| Crystal | Symmetry | Case | Functional | Remark | Result |
|---|---|---|---|---|---|
| TaTe₃ (tantalum telluride) | P2₁/m, no. 11 | - | PET-MAD-S 1.6+D3(BJ) (machine-learned potential) | - | E_form -0.35 eV atom⁻¹ |
| WMo4S4Se6 | Cm | sheet, 2 layers | rVV10 | doubtful | EA 4.48 eV |